Compound, Space group, Theory, V_zz at the Co nucleus [×10²¹ V/m²], Asymmetry parameter η of the Co EFG tensor, Absolute value of the nuclear quadrupole coupling constant of cobalt [MHz], Highest nuclear quadrupole resonance frequency of cobalt [MHz], V_zz at the Ga nucleus [×10²¹ V/m²], Asymmetry parameter η of the Ga EFG tensor
Mn2Co4GaAl, "P4/mmm, No. 123", DFT (r2SCAN), -0.41, 0.95, 4.12, 0.797, 0.18, 0.00